Mo(110) surface under thermal ALD of Mo with Mo(C6H6)(CO)3, CH3CH2I and H2 supplied in turn, doses: 10 Pa for 2 s then 100 Pa for 10 s then 100 Pa for 10 s, with 5 s purges
functional: a mean-field microkinetic model on r²SCAN+rVV10//rev-vdW-DF2 (worse than guessing on published processes)
remark: this model missed its lab check; the model has no sink for the precursor's carbon, so any that stays limits growth; no growth of Mo, with solid MoC favoured; that may be false, as this functional puts deposition too far uphill
net number of Mo atoms deposited per unit area per cycle at 300 °C: 0.026 atoms/nm²

thermal ALD of MoSi2 on Si-terminated hexagonal MoSi2(10-11) from MoOCl4, then SiHCl3, then H2, doses: 10 Pa for 2 s then 100 Pa for 10 s then 100 Pa for 10 s, with 5 s purges
functional: a mean-field microkinetic model on optB88-vdW//rev-vdW-DF2 (worse than guessing on published processes)
remark: this model missed its lab check; some by-products' volatility is assumed; saturation is unsure, as dense layers rebuild the surface; no growth of MoSi2, with solid MoCl2 favoured; that may be false, as this functional puts deposition too far uphill
net number of Mo atoms deposited per unit area per cycle at 100 °C: 0.00 atoms/nm²
net number of Si atoms deposited per unit area per cycle at 100 °C: 0.00 atoms/nm²